Simulation summary

RPBE//rev-vdW-DF2 gives CH3CH2OH on acac-precovered Ru(0001) (2.5 acac/nm²) (1.59 nm² cell, acac: acetylacetonate) (remark: the same calculation in rev-vdW-DF2 missed its lab check on clean surfaces) a chemisorption or physisorption energy (negative if bound) of 0.34 eV.